First-principles data

LiCoCr4S8 in F-43m, (210) surface by r²SCAN => surface energy per unit area 0.80 J m⁻²
Rb5ZnGeBr3 in P-4m2, #115 by r²SCAN => net magnetic moment μ 0.00 μB per atom
ZnGe2MoO8 in P2, #3 by AFQMC on cohesion (with the RPA's size correction) => AFQMC atomization energy per atom 4.95 eV atom⁻¹, ratio of the correlation contribution to the total cohesive energy 51 %
In3B4 in C2/m, #12 by r²SCAN => heat of formation 0.05 eV atom⁻¹
PtO2(NO2)(NO3) in P42/m, no spin by r2SCAN+rVV10 => heat of formation -0.24 eV atom⁻¹
La2ZnNiS6 in P1, #1 by r2SCAN+rVV10 => calculated bandgap energy 0.00 eV
Mn2Pd9Cd in P4/mmm, #123 by r²SCAN => density ρ 10.75 g cm⁻³, E_hull (compound itself excluded from the hull) 8 meV/atom, energy of cohesion 4.04 eV atom⁻¹, N(EF) 0.83 per eV per atom
TiCrAs(11-21) in P-62m, #189, no spin by GGA-PBEsol => surface energy per unit area 2.03 J m⁻²
Pd7Se6 in P-3m1 by the learned potential PET-MAD, at its own relaxed structure and not DFT's => V0 (MLIP-relaxed structure) 20.16 Å^3/atom, MLIP formation energy (MLIP-relaxed structures) -0.311 eV atom⁻¹, MLIP energy above competing phases (MLIP-relaxed structures) 71 meV/atom
ZnMn2SiS5 in Pmn21, #31 by r2SCAN+rVV10 => calculated bandgap energy 1.38 eV
Rh2Si2Se in P-1, #2 by r2SCAN+rVV10 => atomic volume 17.5 Å^3/atom
SrSc2O2 in P4/mmm, #123 by r²SCAN => density ρ 3.08 g cm⁻³, energy of cohesion 5.50 eV atom⁻¹, N(EF) 0.517 per eV per atom
YMoSbO7 in P-3, #147 by r2SCAN+rVV10 => modulus of rigidity (G) 23 GPa, E 62 GPa
Mn5N in P-6m2, #187 by GGA-PBEsol => density ρ 8.48 g cm⁻³, E_hull (compound itself excluded from the hull) 36 meV/atom, N(EF) 1.03 per eV per atom
InGaS3 in P61, #169 by G0W0 from r2SCAN, before the exciton => calculated G₀W₀ quasiparticle gap (excitonic effects neglected) 3.53 eV
vanadium antimonide in P4/nmm, #129 by r2SCAN+rVV10 => highest magnetic moment on any atom 1.40 μ_B, saturation magnetization 0.00 T, magnitude of the spin polarization at the Fermi level 0.00 %, energy advantage of parallel spin alignment over the best alternative arrangement -95.6 meV per magnetic atom
CrNb5O6 in P4/mmm by r²SCAN => density ρ 6.98 g cm⁻³, energy of cohesion 6.53 eV atom⁻¹, N(EF) 0.299 per eV per atom
Y3Rh2Ge in Cmcm, #63 by r²SCAN => E_hull (compound itself excluded from the hull) 56 meV/atom, N(EF) 0.61 per eV per atom
GaV3Mo16S32 in P-43m, #215, double counting: fixed, bands: r2scan, kelvin: 600 by r2SCAN+DMFT at 600 K with a fixed double counting, paramagnetic => paramagnetic DMFT band gap 0.0 eV, largest PM-state long-lived site magnetic moment along one axis calculated with DMFT 2.08 μ_B, largest unscreened (instantaneous) local moment along one axis within DMFT 2.40 μ_B
Ga3AlO3 in P21/c by r²SCAN => calculated bandgap energy 0.00 eV
K2SrRu2O7 in I4/mmm, #139 by r²SCAN => heat of formation -1.75 eV atom⁻¹
Ru3P4 in Pm, #6 by r2SCAN+rVV10 => calculated bandgap energy 0.00 eV
Mn2FeRuO6 in R3, #146 by r2SCAN+U => calculated minimum direct energy gap 0.59 eV
TlInO4H2 in R-3m, (10-17) surface by r2SCAN+rVV10 => surface energy per unit area 0.75 J m⁻²